Simulation summary

Q: What does WC give for copper antimony ditelluride in R-3m, No. 166?
A: The density of states within about 0.2 eV of the Fermi energy is 0.333 states/eV per atom and the avg. Fermi velocity v<sub>F</sub> is 8.275 10⁵ m/s.

Task: estimate the r2SCAN meta-GGA result for hexagonal ReB2 in P63/mmc (at 6 GPa).
Answer: density of states within about 0.2 eV of the Fermi energy 0.195 states/eV per atom and melting point 2671 K
In experiments on ReB2 (P63/mmc) at ambient pressure, the melting point is 2400 °C.

Q: What does PBE+D3(BJ) give for MoTaS2Se2 in P3m1?
A: The density of states within about 0.2 eV of the Fermi energy is 0.433 states/eV per atom.

Task: estimate the r2SCAN meta-GGA result for an isolated sheet of In<sub>2</sub>STe<sub>2</sub>.
Answer: density of states within about 0.2 eV of the Fermi energy 0.258 states/eV per atom